DFT results

According to PBEsol, V_Mg⁰ in MgNiPt₂ (P4/mmm) (32-atom cell) (remark: doubtful) has a net μ_spin per cell of 5.326 μB.
At the MACE-MPA-0 (machine-learned potential) level, Cu₂Ni₂RhTa (Imm2) shows a shear sound speed (polycrystalline) of 2.799 km/s and a Debye temperature (elastic) of 400.6 K.
At the MACE-MPA-0 (machine-learned potential) level, V_Ge⁰ in AgAlGeS₄ (I4̄) (35-atom cell, from the pure elements) shows an E_f of 2.70 eV.
At the r2SCAN+SOC level, Mg_Ag in AgPt₆W (P4/mmm) (1 in 4) shows a mean density of states in a window of roughly ±0.4 eV centred on E_F of 0.603 states/eV per atom.